hydroxylated m-HfO₂(1̄11) with 2.3 terminal and 2.3 bridging OH groups per nm², band of the Hf-O stretch of OH bonded to two Hf (mixed with the antisymmetric Hf-O stretch of O bonded to four Hf; antisymmetric Hf-O stretch of O bonded to C and two Hf; one mode per cell) at the reacting site after the step O-H* + Hf(OMe)4 → O-Hf(OMe)3* + MeOH, cell covering 1.3 square nanometres by PBEsol (remark: such values missed their lab check in r2SCAN+rVV10; the product may have lower forms; less sure, as it couples to atoms that were held) -> harmonic wavenumber 496 cm-1
theta-Al₂O₃, pair made of a Mg-on-Al substitution and a Hf-on-Al substitution, energetically preferred configuration in each charge state by HSEsol (remark: not checked against measurements) -> lowest principal value of the elastic dipole (positive if it expands the crystal) (charge 0) 17.7 eV, middle principal value of the elastic dipole (positive if it expands the crystal) (charge 0) 20.7 eV, highest principal value of the elastic dipole (positive if it expands the crystal) (charge 0) 21.9 eV
reaction Ru(MeCp)2* + H* → Ru(MeCp)* + MeCpH* on Ru(0001) precovered with 10.1 H per nm², 1.59 nm² cell, MeCpH: 1-methylcyclopentadiene by RPBE//rev-vdW-DF2 (remark: the search may have missed a lower arrangement of the layer; the path may rise further; only an estimate, as no saddle converged) -> activation barrier from the separately adsorbed reactants 1.44 eV
β-Si₃N₄(0001) (6.0 NH₂/nm², 6.0 NH/nm²), O atom (in a molecule with no bond to the surface; bonded to H and C; accepting an H bond from N, donating an H bond to N) of intact adsorbed BuOH, adsorbate coverage of 0.67 per nm² by HSE06 ΔSCF on r²SCAN+rVV10 geometries (remark: not checked against measurements) -> core-level O 1s binding-energy shift (relative to O bonded to H and C in gaseous BuOH) -2.54 eV
molybdenum segregated at the Ru(0001)∥TiN(001) coincidence interface, one impurity atom per 1.01 nm², near-coincidence match of 16:11 surface cells, in-plane rotation 4.3°, misfit accommodated by straining TiN 3.1% and -0.2% by r2SCAN (remark: this method missed its lab check; an idealized interface, with no sites tried inside the TiN) -> Rice-Wang change in the work of separation per solute atom (negative if embrittling) (solute on the Ru fracture surface) -0.10 eV, change in the work of separation per area (solute on the Ru fracture surface) -0.02 J/m²
monoclinic ZrO2 (space group P21/c), Sc on Zr's site next to interstitial H, charge +1, spin 1/2, about C1 symmetry, nucleus: Sc with 7 O at 2.11 to 2.27 Å and 1 H at 2.28 Å, part of the defect, 2.27 Å from the atom with the most spin by PBEsol on HSE06 geometries (remark: transition-metal guests' couplings missed their lab check; a lower, rearranged state exists) -> isotropic ⁴⁵Sc hyperfine coupling a -7.25 MHz, axial ⁴⁵Sc hyperfine coupling b (A∥ = a + 2b) -0.02 MHz
a-InGaZnO₄ surface at a coverage of 6.9 OH/nm², band of the bend of OH bonded to Ga and In (one mode per cell) at the reacting site before the step O-H* + O-Si(SiCl3)Cl2* → (O)2Si(SiCl3)Cl* + HCl (earlier: Si2Cl6 binds at O-H and loses Cl as HCl; SiCl3 = trichlorosilyl), cell covering 1.2 square nanometres by r²SCAN+rVV10 (remark: such values missed their lab check in r2SCAN+rVV10; one small patch, and a learned potential made the glass) -> harmonic wavenumber 991 cm-1, harmonic wavenumber with D in place of H 742 cm-1
reactant complex (RC) of the protolysis W(CH₃)₅(NH₂)(g) + NH₃(g) → W(CH₃)₄(NH₂)₂(g) + CH₄(g), 2S+1 = 1 by r²SCAN-D4//ωB97X-D3(BJ) (remark: not checked against measurements) -> enthalpy at 298 K relative to the separated reactants -32.1 kJ/mol
monoclinic Ga₂O₃, pair made of H in an interstitial position and a Li-on-Ga substitution, charge +1, spin 1, on the Ga site with 4 O at a mean 1.84 Å, about Cs symmetry, nucleus: Ga with 4 O at 1.82 to 1.85 Å, 3.25 Å from the atom with the most spin by r²SCAN on HSE06 geometries (remark: the isotropic part lacks core polarization; in a test radical the isotropic part was over 25% off the all-electron value) -> isotropic ⁶⁹Ga hyperfine coupling a -27.2 MHz, axial ⁶⁹Ga hyperfine coupling b (A∥ = a + 2b) 0.59 MHz
amorphous In-Zn oxide (In:Zn = 1:3), In atom (neighbours O at 2.05, 2.07, 2.17, 2.28, 2.35 and 2.47 Å; nearest metal Zn at 3.18 Å), defect-free, quenched sample 5 by r2SCAN (remark: not checked against measurements; a learned potential made the glass) -> initial-state In 1s binding-energy shift (relative to its element's mean in the defect-free film) -0.01 eV
*N₂O → *N₂ + *O on CO*-precovered Mo(110), 10.7 CO* nm⁻², 1.12 nm² of surface per periodic cell by harmonic transition-state theory on optB88-vdW//rev-vdW-DF2 (remark: the same calculation in rev-vdW-DF2 missed its lab check on clean surfaces' barriers; the layer rearranges into a higher form than its reference, and a lower one may exist; any barrier to entering the layer is left out) -> log10 of the reaction probability per collision from the gas (300 °C, if the layer doesn't block it) 0.0
surface reaction CH₃CH(CH₃)OH_ads → CH₃CH(CH₂)OH_ads + H_ads on Rh(111) with 9.9 × 10¹⁴ cm⁻² of preadsorbed F, 1.01 nm² of surface per periodic cell by rev-vdW-DF2 (remark: this method missed its lab check on clean surfaces' barriers) -> activation barrier from the adsorbed reactant 0.78 eV, energy of the transition state less that on the clean surface, both relative to the gas -0.67 eV